Simulation summary

With r2SCAN and HSE06, we obtain for BaCrSeO6 in C2 (remark: signs depend on the cell's orientation) a piezoelectric coefficient d34 of 3.9 pC/N and a piezoelectric coefficient d36 of 3.3 pC/N. Calculations on alpha-quartz GeO2 in P3121 with DFT-r2SCAN (remark: signs depend on the cell's orientation) yield a piezoelectric coefficient d11 of 6.5 pC/N and a piezoelectric coefficient d14 of -5.1 pC/N. Calculations on V2AlScO6 in No. 1 with r2SCAN+U and HSE06 (remark: signs depend on the cell's orientation) yield a piezoelectric coefficient d21 of -0.9 pC/N, a piezoelectric coefficient d22 of -0.3 pC/N, a piezoelectric coefficient d23 of -0.1 pC/N, a piezoelectric coefficient d24 of 8.7 pC/N, a piezoelectric coefficient d25 of 1.2 pC/N and a piezoelectric coefficient d26 of -4.9 pC/N. With DFT-r2SCAN, we obtain for BaSiB2Se6 in No. 1 (remark: signs depend on the cell's orientation) a piezoelectric coefficient d21 of 0.1 pC/N, a piezoelectric coefficient d22 of 0.4 pC/N, a piezoelectric coefficient d23 of 0.0 pC/N, a piezoelectric coefficient d24 of 11.6 pC/N, a piezoelectric coefficient d25 of 1.3 pC/N and a piezoelectric coefficient d26 of -18.0 pC/N. Calculations on ordered CdTe0.5S0.5 in No. 160 with r2SCAN+rVV10 and r2SCAN (remark: signs depend on the cell's orientation) yield a piezoelectric coefficient d15 of -4.7 pC/N, a piezoelectric coefficient d22 of -2.7 pC/N, a piezoelectric coefficient d31 of -1.9 pC/N and a piezoelectric coefficient d33 of 5.3 pC/N. With r2SCAN+rVV10 and r2SCAN, we obtain for AlGaMgTe3Se in No. 1 (remark: signs depend on the cell's orientation) a piezoelectric coefficient d31 of -0.8 pC/N, a piezoelectric coefficient d32 of 0.9 pC/N, a piezoelectric coefficient d33 of 0.0 pC/N, a piezoelectric coefficient d34 of -1.1 pC/N, a piezoelectric coefficient d35 of -0.8 pC/N and a piezoelectric coefficient d36 of 5.9 pC/N. Calculations on Ga2Zn3CdAg2S8 in No. 1 with DFT-r2SCAN (remark: signs depend on the cell's orientation) yield a piezoelectric coefficient d21 of 0.1 pC/N, a piezoelectric coefficient d22 of 1.2 pC/N, a piezoelectric coefficient d23 of -1.5 pC/N, a piezoelectric coefficient d24 of 0.6 pC/N, a piezoelectric coefficient d25 of 0.0 pC/N and a piezoelectric coefficient d26 of -6.9 pC/N. Calculations on MgAgAs-type SnAuHo with DFT-r2SCAN (remark: signs depend on the cell's orientation) yield a piezoelectric coefficient d14 of 7.3 pC/N. Calculations on AlGaMgO4 in No. 91 with DFT-r2SCAN (remark: signs depend on the cell's orientation) yield a piezoelectric coefficient d14 of -0.1 pC/N. With DFT-r2SCAN, we obtain for NbGa3Ba3Si2O14 in No. 150 (remark: signs depend on the cell's orientation) a piezoelectric coefficient d11 of -5.8 pC/N and a piezoelectric coefficient d14 of -1.8 pC/N. With DFT-r2SCAN, we obtain for BaCu2SnS4 in P3121 (remark: signs depend on the cell's orientation) a piezoelectric coefficient d11 of 2.4 pC/N and a piezoelectric coefficient d14 of -1.0 pC/N. Calculations on ScIn(PO4)2 in I-4m2 with DFT-r2SCAN (remark: signs depend on the cell's orientation) yield a piezoelectric coefficient d15 of -3.0 pC/N and a piezoelectric coefficient d31 of -0.1 pC/N. Calculations on BiAuSrBa in No. 216 with r2SCAN+rVV10 and r2SCAN (remark: signs depend on the cell's orientation) yield a piezoelectric coefficient d14 of 10.9 pC/N. Calculations on SrVTeO6 in P312 with r2SCAN and HSE06 (remark: signs depend on the cell's orientation) yield a piezoelectric coefficient d14 of 4.2 pC/N and a piezoelectric coefficient d22 of 2.4 pC/N. With r2SCAN+rVV10 and r2SCAN, we obtain for SnI2O6F2 in P21 (remark: signs depend on the cell's orientation) a piezoelectric coefficient d34 of -5.1 pC/N and a piezoelectric coefficient d36 of 3.8 pC/N. Calculations on Cu2Bi2O2TeS in No. 99 with DFT-r2SCAN (remark: signs depend on the cell's orientation) yield a piezoelectric coefficient d15 of 34.6 pC/N, a piezoelectric coefficient d31 of 0.1 pC/N and a piezoelectric coefficient d33 of 14.7 pC/N.